Computed values

| Crystal | Theory | Remark | Shortest adatom–Nb bond length at the saddle point of the hop with the lowest activation energy [Å] | Height above the topmost atom of the clean surface at the saddle point of the lowest-barrier hop [Å] | QTAIM (Bader) charge at the saddle point of the lowest-barrier hop [e] | abs(μ_spin) on the adatom (Hirshfeld, easiest-hop saddle) [Bohr magnetons] |
|---|---|---|---|---|---|---|
| isolated W adatom on two pseudomorphic Nb layers grown on W(110) | r2SCAN+rVV10 | the added element's arrangement is assumed | 2.41 | 1.79 | -0.53 | 0.00 |